Compound & Symmetry & Theory & Remark & Result \\
\hline
NaGaSTe & Cc, monoclinic & PET-MAD-S 1.6+D3(BJ) (machine-learned potential) & - & volume per atom 26.8 A^3/atom \\
ordered Sn₀.₃₇₅Ge₀.₂₅Si₀.₃₇₅ & P3m1, trigonal & HISS & - & DOS near EF (about ±0.2 eV) 0.073 states/eV per atom; G_Hill 42.38 GPa; E_VRH 105.3 GPa; elastic stiffness c11 119.8 GPa; elastic stiffness c12 42.11 GPa; elastic stiffness c13 31.53 GPa \\
ZnBiS2I & C2/m & DFT-r2SCAN & without LO-TO splitting & highest-frequency Γ mode without LO–TO splitting 314 1/cm \\
K₂CdThTe₄ & P2/m, monoclinic & DFT-r2SCAN & without LO-TO splitting & highest-frequency Γ mode without LO–TO splitting 149 1/cm \\